Calculated properties

We ran HSE06-D3(BJ)//r²SCAN+rVV10 on the reaction O-Ge(OEt)3* + Se(SiMe3)2 → O-Ge(OEt)2(Se(SiMe3))* + SiMe3(OEt) (ligand swap with a co-reactant; following O-H* + Ge(OEt)4 → O-Ge(OEt)3* + EtOH; the grafted Ge is bonded to one O of the surface) on (101) surface of α-cristobalite SiO2 with 4.9 Q³ silanols per nm² (1.63 nm² supercell) and found that its E_LUMO of the reacted slab vs. vacuum (any gas-phase product removed) is -0.96 eV.